First-principles data

DFT-PBEsol predicts that ordered As-for-N substitution (1 per 8 N sites) in AlN (P63mc, no. 186) (wurtzite phase, neutral Al8N7As cell with P3m1 symmetry, under uniaxial tensile stress in the [0001] direction) (remark: not checked against measurements; earlier instabilities weren't tested) has a change in the ideal tensile strength from the pure host's of -33.8 %.